formula & case & theory & isotropic ¹³C hyperfine coupling constant [MHz] & ¹³C anisotropic hyperfine parameter b (A∥ = a + 2b) [MHz] & net spin within the atom's Voronoi cell [electrons] & N_s↑ − N_s↓ in the atom's PAW sphere [electrons] & p-orbital spin population in the atom's PAW sphere [electrons] \\
\hline
4H-SiC & interstitial titanium (Tiᵢ), 4H polytype, charge +1, spin 3/2, about C3v symmetry, nucleus: C with 4 Si at 1.88 to 1.89 Å, 5.0 Å from the atom with the most spin, mean of 3 alike & hybrid DFT (HSE06) & 4.55 & 0.28 & 0.008 & 0.002 & 0.003 \\